DFT results

bare Co(0001) surface, ordered monolayer of the phosphonic acid C12H24F3O3P (R-PO(OH)2 → RPO3H* + ½ H2, R = 12,12,12-trifluorododecyl), 4.76 molecules per square nanometre, with 1 in the computational cell by rev-vdW-DF2 (remark: not checked against measurements; uncertain by about 0.2 μB) -> change in the ferromagnetic slab's spin moment on coating 0.1 μB per molecule